{"compound": "wurtzite GaN", "space_group": "P63mc", "system": "interstitial W, net spin 1 μB at charge +5 and 0 μB at charge +4", "method": "r²SCAN + one-dimensional multiphonon theory with HSE06 coupling", "remark": "an unsure charge correction; one charge would lose its carrier to a band; other routes probably dominate; such values missed their lab check badly, and real capture can be far faster", "direct multiphonon capture cross-section at 300 K (electron capture at charge +5) [cm²]": 2e-24}
{"compound": "β-Si3N4", "space_group": "P63/m", "system": "As substitutional on Si (As_Si), total magnetic moment 1 μB for q = 0 and 0 μB for q = -1, metastable configuration at q = -1", "method": "HISS + one-dimensional multiphonon theory with HSE06 coupling", "remark": "one charge is never the lowest (negative U); one vibration describes it poorly; depends on where the coupling is taken; such values missed their lab check badly, and real capture can be far faster", "direct multiphonon capture cross-section at 300 K (electron capture at charge 0) [cm²]": 4.6e-17}
{"compound": "Si", "system": "Te at a substitutional site (Te_Si), spin state with total moment 1 μB for defect charge +1 and 0 μB for defect charge 0", "method": "HISS + one-dimensional multiphonon theory with HSE06 coupling", "remark": "from an extrapolated curve; other routes probably dominate; such values missed their lab check badly, and real capture can be far faster", "direct multiphonon capture cross-section at 300 K (electron capture at charge +1) [cm²]": 6e-15}
{"compound": "monoclinic HfO2", "system": "vacancy on the Hf sublattice (V_Hf), total magnetic moment 0 μB for q = -2 and 1 μB for q = -3, metastable configuration at q = -3", "method": "DD-r²SCAN + one-dimensional multiphonon theory with HSE06 coupling", "remark": "one charge is never the lowest (negative U); a lower electronic state was found; the carrier changes its orbital on the way; one vibration describes it poorly; from an extrapolated curve; such values missed their lab check badly, and real capture can be far faster", "direct multiphonon capture cross-section at 300 K (electron capture at charge -2) [cm²]": 6.8e-20}
{"compound": "InGaZnO4", "space_group": "P2/m", "system": "Li–vacancy complex (Li_Zn–V_In), ordered cation arrangement, at the In site with 6 O nearest neighbours, mean distance 2.19 Å, net magnetization 2 μB in charge state 0 and 1 μB in charge state -1", "method": "r²SCAN + one-dimensional multiphonon theory with HSE06 coupling", "remark": "the same atoms are lower as another defect; such values missed their lab check badly, and real capture can be far faster", "direct multiphonon capture cross-section at 300 K (electron capture at charge 0) [cm²]": 1e-18}
{"compound": "4H-SiC", "system": "Pd substitutional on Si (Pd_Si), at a hexagonal (h) Si lattice site, total spin moment 3 μB in the -1 charge state and 2 μB in the -2 charge state", "method": "HSE06 + one-dimensional multiphonon theory", "remark": "from an extrapolated curve; such values missed their lab check badly, and real capture can be far faster", "direct multiphonon capture cross-section at 300 K (electron capture at charge -1) [cm²]": 9.8e-18, "direct multiphonon capture cross-section at 150 K (electron capture at charge -1) [cm²]": 2.4e-18, "direct multiphonon capture cross-section at 450 K (electron capture at charge -1) [cm²]": 2.1e-17, "direct multiphonon capture coefficient at 300 K (electron capture at charge -1) [cm³/s]": 1.9e-10, "activation energy of the capture cross-section near 300 K (electron capture at charge -1) [eV]": 0.05}
{"compound": "α-quartz SiO2", "space_group": "P3221", "system": "Ge on Si's site, net spin 0 μB at charge 0 and 1 μB at charge -1", "method": "r²SCAN + one-dimensional multiphonon theory with HSE06 coupling", "remark": "the same atoms are lower as another defect; one vibration describes it poorly; from an extrapolated curve; such values missed their lab check badly, and real capture can be far faster", "direct multiphonon capture cross-section at 300 K (electron capture at charge 0) [cm²]": 2.6e-21}
{"compound": "m-ZrO2", "system": "Mo substitutional on Zr (Mo_Zr), spin state with total moment 0 μB for defect charge +2 and 1 μB for defect charge +1", "method": "HSE06 + one-dimensional multiphonon theory", "remark": "the host also self-traps holes; other routes probably dominate; depends on where the coupling is taken; such values missed their lab check badly, and real capture can be far faster", "direct multiphonon capture cross-section at 300 K (hole capture at charge +1) [cm²]": 3e-23, "direct multiphonon capture cross-section at 150 K (hole capture at charge +1) [cm²]": 2e-24, "direct multiphonon capture cross-section at 450 K (hole capture at charge +1) [cm²]": 2.3e-22, "direct multiphonon capture coefficient at 300 K (hole capture at charge +1) [cm³/s]": 1.9e-16, "activation energy of the capture cross-section near 300 K (hole capture at charge +1) [eV]": 0.12}
{"compound": "β-Ga2O3", "space_group": "C2/m", "system": "C substitutional on O (C_O), O site with 3 Ga ligands, mean bond length 1.87 Å, net spin moment 1 μB when the charge is +1 and 0 μB when it is 0", "method": "HSE06 + one-dimensional multiphonon theory", "remark": "one charge is never the lowest (negative U); other routes probably dominate; such values missed their lab check badly, and real capture can be far faster", "direct multiphonon capture cross-section at 300 K (electron capture at charge +1) [cm²]": 3.6e-17, "direct multiphonon capture cross-section at 150 K (electron capture at charge +1) [cm²]": 3.4e-17, "direct multiphonon capture cross-section at 450 K (electron capture at charge +1) [cm²]": 4.3e-17, "direct multiphonon capture coefficient at 300 K (electron capture at charge +1) [cm³/s]": 8.1e-10, "activation energy of the capture cross-section near 300 K (electron capture at charge +1) [eV]": 0.01}
{"compound": "diamond-cubic Ge", "space_group": "Fd-3m", "system": "S on Ge's site, net spin 0 μB at charge +2 and 1 μB at charge +1", "method": "r²SCAN + one-dimensional multiphonon theory with HSE06 coupling", "remark": "other routes probably dominate; such values missed their lab check badly, and real capture can be far faster", "direct multiphonon capture cross-section at 300 K (hole capture at charge +1) [cm²]": 2e-20}
{"compound": "α-Al2O3", "space_group": "R-3c", "system": "Ru substitutional on Al (Ru_Al), spin state with total moment 1 μB for defect charge -4 and 0 μB for defect charge -5", "method": "HSE06 + one-dimensional multiphonon theory", "remark": "one charge is never the lowest (negative U); an unsure charge correction; the repulsion is overstated; such values missed their lab check badly, and real capture can be far faster", "direct multiphonon capture cross-section at 300 K (electron capture at charge -4) [cm²]": 1.3e-22, "direct multiphonon capture cross-section at 450 K (electron capture at charge -4) [cm²]": 1.7e-21, "direct multiphonon capture coefficient at 300 K (electron capture at charge -4) [cm³/s]": 2.4e-15, "activation energy of the capture cross-section near 300 K (electron capture at charge -4) [eV]": 0.18}
{"compound": "ordered Hf0.5Zr0.5O2", "space_group": "Pc", "system": "Co substitutional on Hf (Co_Hf), spin state with total moment 3 μB for defect charge -2 and 2 μB for defect charge -3", "method": "DD-r²SCAN + one-dimensional multiphonon theory with HSE06 coupling", "remark": "a real capture probably passes through an excited state; other routes probably dominate; such values missed their lab check badly, and real capture can be far faster", "direct multiphonon capture cross-section at 300 K (electron capture at charge -2) [cm²]": 2.6e-22}